With rev-vdW-DF2, we obtain for CHCC on Al/Ir-terminated IrAl(110) at an initial Al adatom coverage of 15.6 × 10¹⁴ cm⁻² (slab area 1.02 × 10⁻¹⁴ cm² per cell) (remark: the surface itself rearranges) a shortest bond from adsorbate C to surface Al of 2.03 Å, a longest C-C bond length within the adsorbate of 1.33 Å and a C-H bond length within the adsorbate of 1.09 Å.